First-principles data

Na₄IBr₃ in Pm-3m by DFT-PBEsol → optical birefringence (extraordinary minus ordinary) 0.000
rock-salt potassium bromide in Fm-3m by DFT-PBEsol → optical birefringence (extraordinary minus ordinary) 0.000
Rb₄IBr₃ in Pm-3m by DFT-PBEsol → optical birefringence (extraordinary minus ordinary) 0.000
Rb₄BrCl₃ in Pm-3m by DFT-PBEsol → optical birefringence (extraordinary minus ordinary) 0.000
K8TeSe3 in Pm-3m by DFT-PBEsol → optical birefringence (extraordinary minus ordinary) 0.000
rock-salt MgSe in Fm-3m by DFT-PBEsol → optical birefringence (extraordinary minus ordinary) 0.000
LiAg₃Br₄ in Pm-3m by DFT-PBEsol → optical birefringence (extraordinary minus ordinary) 0.000
K₇NaS₄ in P-43m by DFT-PBEsol → optical birefringence (extraordinary minus ordinary) 0.000